DFT results

monoclinic ZrO2 (P21/c), Ca on Zr's site next to F on O's site, charge 0, spin 1/2, on the O site with 3 Zr at a mean 2.09 Å, about C1 symmetry, nucleus: Zr with 7 O at 2.05 to 2.30 Å, 4.03 Å from the atom with the most spin | DFT-HSE06 (remark: this charge is never the stable one; the isotropic part lacks core polarization) | ⁹¹Zr anisotropic hyperfine coupling constant b (A∥ = a + 2b): -3.84 MHz
ferroelectric orthorhombic hafnium oxide, complex formed by Y replacing Hf and Zr replacing Hf, charge +1, spin 1, about C1 symmetry, nucleus: Zr with 7 O at 2.03 to 2.26 Å, part of the defect, 4.37 Å from the atom with the most spin | DFT-HSE06 (remark: the electron may be partly the host's own; the isotropic part lacks core polarization) | ⁹¹Zr anisotropic hyperfine coupling constant b (A∥ = a + 2b): 0.07 MHz
HfZrO4 (Pc), N on O's site next to Ta on Hf's site, polar orthorhombic phase, Hf and Zr in alternate (001) planes, charge +1, spin 1/2, on the O site with 2 Hf and 1 Zr at a mean 2.11 Å, about C1 symmetry, nucleus: Zr with 6 O at 2.03 to 2.26 Å and 1 N at 2.28 Å, 2.28 Å from the atom with the most spin | DD-PBE0 on HSE06 geometries (remark: hardly checked against measurements for such a metal; this charge is never the stable one; the isotropic part lacks core polarization) | ⁹¹Zr anisotropic hyperfine coupling constant b (A∥ = a + 2b): -0.39 MHz
corundum (alumina), complex formed by Si replacing Al and Zr replacing Al, charge +1, spin 1/2, about C1 symmetry, nucleus: Zr with 6 O at 1.99 to 2.19 Å, part of the defect and with the most spin | DD-PBE0 on HSE06 geometries (remark: hardly checked against measurements for such a metal; this charge is never the stable one; the orbital term is left out, and may be large; the isotropic part lacks core polarization) | ⁹¹Zr anisotropic hyperfine coupling constant b (A∥ = a + 2b): 26.7 MHz
beta-gallium oxide (C2/m), complex formed by Fe replacing Ga and Zr replacing Ga, charge +1, spin 5/2, on the Ga site with 6 O at a mean 2.00 Å and the Ga site with 6 O at a mean 2.00 Å, about C1 symmetry, nucleus: Zr with 6 O at 2.01 to 2.17 Å, part of the defect, 3.13 Å from the atom with the most spin | PBEsol on HSE06 geometries (remark: hardly checked against measurements for such a metal; the isotropic part lacks core polarization) | ⁹¹Zr anisotropic hyperfine coupling constant b (A∥ = a + 2b): -0.28 MHz
zircon (ZrSiO4), complex formed by Al replacing Si and an O vacancy defect, charge 0, spin 1/2, about Cs symmetry, nucleus: Zr with 7 O at 2.09 to 2.23 Å, 3.07 Å from the atom with the most spin | DD-PBE0 on HSE06 geometries (remark: the isotropic part lacks core polarization) | ⁹¹Zr anisotropic hyperfine coupling constant b (A∥ = a + 2b): -6.08 MHz